First-principles data

| Crystal | Space group | Case | Theory | Remark | Result |
|---|---|---|---|---|---|
| diamond cubic Si | Fd-3m | interstitial Mn, net spin 5 μB at charge +2 and 4 μB at charge +1 | DD-r2SCAN | such values missed their lab check | relaxation energy in charge state +2, from the equilibrium geometry of charge state +1 0.08 eV; mean number of phonons emitted (Huang–Rhys factor) on relaxing in charge state +2 from the charge +1 geometry 2.8; effective vibrational energy ħΩ of the charge +2 state along the +2/+1 configuration coordinate 27 meV; relaxation energy in charge state +1, from the equilibrium geometry of charge state +2 0.07 eV; mean number of phonons emitted (Huang–Rhys factor) on relaxing in charge state +1 from the charge +2 geometry 2.7; effective vibrational energy ħΩ of the charge +1 state along the +2/+1 configuration coordinate 28 meV |
| gallium nitride (GaN) | - | substitutional cadmium on the gallium site (Cd_Ga), μ_tot(q = 0) = 1 μB, μ_tot(q = -1) = 0 μB | HSE06 | from an extrapolated curve; such values missed their lab check | relaxation energy in charge state 0, from the equilibrium geometry of charge state -1 0.32 eV; mean number of phonons emitted (Huang–Rhys factor) on relaxing in charge state 0 from the charge -1 geometry 7.2 |
| aluminum nitride (AlN) | - | substitutional mercury on the aluminum site (Hg_Al), μ_tot(q = 0) = 1 μB, μ_tot(q = -1) = 0 μB | r2SCAN | such values missed their lab check | relaxation energy in charge state 0, from the equilibrium geometry of charge state -1 0.47 eV; mean number of phonons emitted (Huang–Rhys factor) on relaxing in charge state 0 from the charge -1 geometry 12; effective vibrational energy ħΩ of the charge 0 state along the 0/-1 configuration coordinate 25 meV; relaxation energy in charge state -1, from the equilibrium geometry of charge state 0 0.52 eV; mean number of phonons emitted (Huang–Rhys factor) on relaxing in charge state -1 from the charge 0 geometry 14; effective vibrational energy ħΩ of the charge -1 state along the 0/-1 configuration coordinate 28 meV |
| hafnon (HfSiO4) | - | substitutional phosphorus on the silicon site (P_Si), μ_tot(q = +1) = 0 μB, μ_tot(q = 0) = 1 μB | r2SCAN | one charge is never the lowest (negative U); such values missed their lab check | relaxation energy in charge state +1, from the equilibrium geometry of charge state 0 2.99 eV; mean number of phonons emitted (Huang–Rhys factor) on relaxing in charge state +1 from the charge 0 geometry 63; effective vibrational energy ħΩ of the charge +1 state along the +1/0 configuration coordinate 45 meV; effective vibrational energy ħΩ of the charge 0 state along the +1/0 configuration coordinate 43 meV; emission linewidth at 0 K for hole capture by the 0 charge state 0.83 eV |
| monoclinic HfO2 | P21/c | P on O's site, on the O site with 3 Hf neighbours at a mean 2.08 Å, net spin 0 μB at charge +5 and 1 μB at charge +4, in a metastable form at charge +4 | HSE06 | it has rearranged away from the named sites; one charge is never the lowest (negative U); such values missed their lab check | relaxation energy in charge state +5, from the equilibrium geometry of charge state +4 2.47 eV; mean number of phonons emitted (Huang–Rhys factor) on relaxing in charge state +5 from the charge +4 geometry 47; effective vibrational energy ħΩ of the charge +5 state along the +5/+4 configuration coordinate 51 meV; relaxation energy in charge state +4, from the equilibrium geometry of charge state +5 1.36 eV; mean number of phonons emitted (Huang–Rhys factor) on relaxing in charge state +4 from the charge +5 geometry 45; effective vibrational energy ħΩ of the charge +4 state along the +5/+4 configuration coordinate 26 meV |
| gallium arsenide (GaAs) | - | substitutional platinum on the gallium site (Pt_Ga), μ_tot(q = -1) = 0 μB, μ_tot(q = -2) = 1 μB | HISS | the spin is unsure; a lower electronic state was found; such values missed their lab check | relaxation energy in charge state -1, from the equilibrium geometry of charge state -2 0.29 eV; mean number of phonons emitted (Huang–Rhys factor) on relaxing in charge state -1 from the charge -2 geometry 26; effective vibrational energy ħΩ of the charge -1 state along the -1/-2 configuration coordinate 11 meV; relaxation energy in charge state -2, from the equilibrium geometry of charge state -1 0.20 eV; mean number of phonons emitted (Huang–Rhys factor) on relaxing in charge state -2 from the charge -1 geometry 23; effective vibrational energy ħΩ of the charge -2 state along the -1/-2 configuration coordinate 9 meV |
| alpha-Al2O3 | R-3c | interstitial cobalt atom (Co_i), net spin moment: 2 μB for charge +3, 3 μB for charge +2, metastable defect configuration for charge +3 | r2SCAN | a lower electronic state was found; such values missed their lab check | relaxation energy in charge state +3, from the equilibrium geometry of charge state +2 1.16 eV; mean number of phonons emitted (Huang–Rhys factor) on relaxing in charge state +3 from the charge +2 geometry 15; effective vibrational energy ħΩ of the charge +3 state along the +3/+2 configuration coordinate 70 meV; relaxation energy in charge state +2, from the equilibrium geometry of charge state +3 1.34 eV; mean number of phonons emitted (Huang–Rhys factor) on relaxing in charge state +2 from the charge +3 geometry 17; effective vibrational energy ħΩ of the charge +2 state along the +3/+2 configuration coordinate 73 meV |
| indium gallium zinc oxide (InGaZnO4) | P2/m | substitutional platinum on the gallium site (Pt_Ga), cation-ordered structure, total magnetic moment 1 μB for q = +2 and 0 μB for q = +1 | DD-r2SCAN | such values missed their lab check | relaxation energy in charge state +2, from the equilibrium geometry of charge state +1 0.94 eV; mean number of phonons emitted (Huang–Rhys factor) on relaxing in charge state +2 from the charge +1 geometry 30; effective vibrational energy ħΩ of the charge +2 state along the +2/+1 configuration coordinate 26 meV; relaxation energy in charge state +1, from the equilibrium geometry of charge state +2 1.07 eV; mean number of phonons emitted (Huang–Rhys factor) on relaxing in charge state +1 from the charge +2 geometry 33; effective vibrational energy ħΩ of the charge +1 state along the +2/+1 configuration coordinate 28 meV |
| beta-Si3N4 | - | interstitial silicon (Si_i), net spin moment: 1 μB for charge +3, 0 μB for charge +2, metastable defect configuration for charge +2 | HISS | such values missed their lab check | relaxation energy in charge state +3, from the equilibrium geometry of charge state +2 1.24 eV; mean number of phonons emitted (Huang–Rhys factor) on relaxing in charge state +3 from the charge +2 geometry 20; effective vibrational energy ħΩ of the charge +3 state along the +3/+2 configuration coordinate 56 meV; relaxation energy in charge state +2, from the equilibrium geometry of charge state +3 1.33 eV; mean number of phonons emitted (Huang–Rhys factor) on relaxing in charge state +2 from the charge +3 geometry 26; effective vibrational energy ħΩ of the charge +2 state along the +3/+2 configuration coordinate 47 meV |
| zinc-blende SiGe | - | interstitial carbon atom (C_i), alloy with ordered site occupancy, spin-only moment 0 μ_B at charge state 0, 1 μ_B at charge state -1 | DD-r2SCAN | such values missed their lab check | relaxation energy in charge state 0, from the equilibrium geometry of charge state -1 0.15 eV; mean number of phonons emitted (Huang–Rhys factor) on relaxing in charge state 0 from the charge -1 geometry 9.8; effective vibrational energy ħΩ of the charge 0 state along the 0/-1 configuration coordinate 16 meV; relaxation energy in charge state -1, from the equilibrium geometry of charge state 0 0.06 eV; mean number of phonons emitted (Huang–Rhys factor) on relaxing in charge state -1 from the charge 0 geometry 5.0; effective vibrational energy ħΩ of the charge -1 state along the 0/-1 configuration coordinate 12 meV |
| α-quartz SiO2 | - | substitutional iridium on the silicon site (Ir_Si), μ_tot(q = -1) = 2 μB, μ_tot(q = -2) = 1 μB | HSE06 | such values missed their lab check | relaxation energy in charge state -1, from the equilibrium geometry of charge state -2 1.10 eV; mean number of phonons emitted (Huang–Rhys factor) on relaxing in charge state -1 from the charge -2 geometry 34; effective vibrational energy ħΩ of the charge -1 state along the -1/-2 configuration coordinate 25 meV; relaxation energy in charge state -2, from the equilibrium geometry of charge state -1 1.20 eV; mean number of phonons emitted (Huang–Rhys factor) on relaxing in charge state -2 from the charge -1 geometry 35; effective vibrational energy ħΩ of the charge -2 state along the -1/-2 configuration coordinate 27 meV |
| 4H-SiC | - | silicon divacancy (v_Si–v_Si), Si_k–Si_k site pair, M(q = 0) = 2 μ_B, M(q = -1) = 3 μ_B | HISS | the same atoms are lower as another defect; the spin is unsure; may be a broken-symmetry spin state; such values missed their lab check | relaxation energy in charge state 0, from the equilibrium geometry of charge state -1 0.52 eV; mean number of phonons emitted (Huang–Rhys factor) on relaxing in charge state 0 from the charge -1 geometry 8.5; effective vibrational energy ħΩ of the charge 0 state along the 0/-1 configuration coordinate 55 meV; relaxation energy in charge state -1, from the equilibrium geometry of charge state 0 0.51 eV; mean number of phonons emitted (Huang–Rhys factor) on relaxing in charge state -1 from the charge 0 geometry 8.3; effective vibrational energy ħΩ of the charge -1 state along the 0/-1 configuration coordinate 56 meV |
| sinoite (Si2N2O) | - | missing nitrogen atom (v_N), μ_tot(q = 0) = 1 μB, μ_tot(q = -1) = 0 μB | HISS | the same atoms are lower as another defect; such values missed their lab check | relaxation energy in charge state 0, from the equilibrium geometry of charge state -1 1.32 eV; mean number of phonons emitted (Huang–Rhys factor) on relaxing in charge state 0 from the charge -1 geometry 27; effective vibrational energy ħΩ of the charge 0 state along the 0/-1 configuration coordinate 43 meV; relaxation energy in charge state -1, from the equilibrium geometry of charge state 0 1.42 eV; mean number of phonons emitted (Huang–Rhys factor) on relaxing in charge state -1 from the charge 0 geometry 24; effective vibrational energy ħΩ of the charge -1 state along the 0/-1 configuration coordinate 52 meV |